DFT results

Calculations on the exit-channel complex of the gas-phase ReCl₅ + Zn(C₂H₅)₂ → Re(C₂H₅)Cl₄ + Zn(C₂H₅)Cl ligand exchange (total spin 1) with ωB97X-D3(BJ) yield a Zn-Cl distance (bond that the reaction forms) of 2.38 Å and a Zn-Cl Mayer bond order (bond that the reaction forms) of 0.47.